PET-OMat-S (machine-learned potential) predicts that Sn₂CuAuPd₄ in Amm2 has a bulk modulus K of 133 GPa.